Computed values

Q: What does r2SCAN meta-GGA give for Sc₂Ir₅ZnSi₂ in P4/mbm, tetragonal?
A: The η_Q(Si) is 0.46.

Q: What does r2SCAN meta-GGA give for Ti3WIr2 in Cmmm?
A: The η_Q(W) is 0.10, the Ir-site V_zz is 17.4 ×10²¹ V/m², the η_Q(Ir) is 0.08, the abs(C_Q) for Ir is 344 MHz and the max. NQR freq. (Ir) is 172 MHz.

Q: What does r2SCAN meta-GGA give for FeNiAu in Imm2, orthorhombic?
A: The η_Q(Fe) is 0.11 and the η_Q(Ni) is 0.11.

Task: estimate the r2SCAN+rVV10 result for BaGdAuSe2S in Cmcm.
Answer: η_Q(Ba) 0.64

Task: estimate the r2SCAN meta-GGA result for BaPt3GeSi in Cmcm.
Answer: η_Q(Ge) 0.18

Q: What does r2SCAN meta-GGA give for La₂CuGe₂ in C2/m, monoclinic?
A: The η_Q(Cu) is 0.08.

Q: What does r2SCAN+rVV10 give for SnGe₂Te₃ in Immm, orthorhombic?
A: The η_Q(Sn) is 0.07, the Ge-site V_zz is 1.17 ×10²¹ V/m², the abs(C_Q) for Ge is 5.53 MHz and the max. NQR freq. (Ge) is 0.921 MHz.

Q: What does r2SCAN meta-GGA give for Ca8CdTl2 in C2/m?
A: The η_Q(Cd) is 0.74 and the η_Q(Tl) is 0.54.

Q: What does r2SCAN meta-GGA give for BaPb₂HgF₈ in Pmmm, orthorhombic?
A: The η_Q(Pb) is 0.55.

Q: What does r2SCAN meta-GGA give for FeCo₈Ir₂ in C2/m, monoclinic?
A: The η_Q(Fe) is 0.09, the Ir-site V_zz is -2.66 ×10²¹ V/m², the η_Q(Ir) is 0.35, the abs(C_Q) for Ir is 52.5 MHz and the max. NQR freq. (Ir) is 26.8 MHz.

Q: What does r2SCAN meta-GGA give for SrLaAuSi₃ in Fmmm, orthorhombic?
A: The η_Q(La) is 0.01.

Task: estimate the r2SCAN meta-GGA result for MgRh₂Ir in Imm2, orthorhombic.
Answer: η_Q(Rh) 0.22

Q: What does r2SCAN meta-GGA give for Fe₂NiPt₃ in Cmmm, orthorhombic?
A: The η_Q(Fe) is 0.54.

Q: What does r2SCAN meta-GGA give for CoNiIr₂ in I4̄m2, tetragonal?
A: The η_Q(Ni) is 0.97.

Task: estimate the r2SCAN meta-GGA result for CoIr in C2/m.
Answer: η_Q(Co) 0.21, Ir-site V_zz -6.52 ×10²¹ V/m² and η_Q(Ir) 0.54

Q: What does r2SCAN meta-GGA give for FeCo₂Pt₈ in C2/m, monoclinic?
A: The η_Q(Fe) is 0.40 and the η_Q(Co) is 0.28.